Q: What does r2SCAN50 give for orthorhombic Ga2Al2AsSb3 [#25] (atomic ordering with Pm symmetry)?
A: The theoretical band gap Eg is 3.0 eV.